CaMgIn$_{4}$O$_{8}$ [Pm]
functional: r2SCAN meta-GGA
maximum zone-centre vibrational frequency of the computational cell: 666.6 cm-1

Sr$_{2}$CaSbBr$_{3}$ [P4/mmm]
functional: r²SCAN+D4
mean atomic volume: 35.9 A^3/atom

MnRu2As [Fm-3m]
functional: r²SCAN+rVV10
mean atomic volume: 13.4 A^3/atom

CaAg$_{5}$ [F-43m]
functional: PET-OMAD-S (machine-learned potential)
bulk modulus: 80 GPa